Computed values

Within r²SCAN, an In atom (bonded to 5 O; 3.18 Å from the defect) at an O vacancy holding one H (charge -1; as H on metal; the missing O was bonded to 2 In and 1 Ga; nearest metals Ga at 1.7 Å, In at 1.8 Å, In at 2.2 Å, Ga at 3.3 Å and Zn at 3.5 Å) in InGaZnO₄ (amorphous, quench rate = 3 K/ps) (remark: such values missed their lab check, which had only other elements; a learned potential made the glass; it may ionize in a larger cell; metals trap two of the electrons, and in HSE06 such forms are almost never as stable as charge +1) is found to have a ¹¹⁵In quadrupole coupling C_Q (eQV_zz/h) of -275 MHz and a quadrupole asymmetry parameter η of 0.45.